The (100) surface plane of NdRh2Si2 (space group I4/mmm, #139) (4.0 Å film) was studied in PBEsol, where its DOS within ~0.2 eV of E$_F$ equals 0.754 states/eV per atom. The neutral Li interstitial in HfNbO4 (space group P-4m2, #115) (24-atom cell) was studied in LDA (remark: doubtful), where its DOS within ~0.4 eV of E$_F$ equals 0.583 states/eV per atom. Within PBE, a sheet of SbNbSe$_4$ (biaxial strain ε$_∥$ = +3%) is found to have an a of 3.840 Å, a b of 7.035 Å and a thickness between the outermost atoms of 3.025 Å. Within SevenNet-l3i5 (machine-learned potential), BaGaO$_2$F (space group P4/mmm) is found to have a C$_{44}$ of 72.58 GPa, a Poisson's ratio (Hill) of 0.249, a longitudinal sound velocity v$_l$ (polycrystalline) of 5.829 km s⁻¹, a transverse acoustic velocity v$_T$ in polycrystalline form of 3.370 km s⁻¹ and a Θ$_D$ (elastic) of 467.9 K. the orthorhombic CsPbBr$_3$(010) surface (space group Pnma) (slab thickness = 9.1 Å) was studied in PBE+D3(BJ), where its conduction band minimum below the vacuum level equals 2.51 eV. Within LDA, Mg2ZnO3 (space group P-3m1) is found to have an a of 2.960 Å and a length of lattice vector c of 14.48 Å. A neutral O vacancy (V$_{\mathrm{O}}$) (next to 2 W) in tetragonal WO$_3$ (space group P4/nmm) (supercell of 32 atoms) was studied in PBE, where its mean outward NN displacement Δr around the defect equals 0.209 Å and its largest atomic shift in the host crystal equals 0.422 Å. Within LDA, the (100) facet of WNb intermetallic (space group Cmmm) (slab thickness = 8.0 Å) is found to have a DOS within ~0.2 eV of E$_F$ of 0.974 states/eV per atom. A neutral I vacancy in 2H-PbI2 (space group P-3m1) (under -3% of biaxial strain in the (0001) plane, 27-atom cell, Pb-rich) was studied in rev-vdW-DF2 (remark: doubtful), where its formation enthalpy equals 1.17 eV. beta-MnO2 (space group P42/mnm) was studied in PBE (remark: not the ground state; doubtful), where its DOS within ~0.2 eV of E$_F$ equals 0.143 states/eV per atom and its spin polarization near E$_F$ equals 91.01 %. Within PBE, a neutral P vacancy (V$_{\mathrm{P}}$) in Mg$_4$P$_2$Se (space group P4/mmm) (supercell of 28 atoms) is found to have a DOS within ~0.4 eV of E$_F$ of 0.236 states/eV per atom. Within PBEsol, InAl$_2$P$_2$As (space group P3m1) (remark: doubtful) is found to have a relative permittivity ε$_r$ (electronic contribution, averaged over directions) of 9.834. the B20 MnSi(001) surface (space group P2$_1$3) (slab thickness = 6.8 Å) was studied in PBEsol, where its magnetization M equals 0.86 μB/atom. Within PBE, the (100) surface of MnNbO4 (space group I-4m2) (3.9 Å film) is found to have a conduction band minimum below the vacuum level of 5.52 eV. Within PET-MAD-S 1.6 (machine-learned potential), the gallium aluminum indium nitride Ga$_3$AlIn$_2$N$_6$ (space group P31m) (remark: without LO-TO splitting) is found to have a top zone-centre optical mode of 741 cm-1. The (100) surface plane of Pb4 S1 Se2 Te1 (space group No. 139) (9.2 Å thin film) was studied in PBEsol, where its ionization potential (IP) equals 4.21 eV.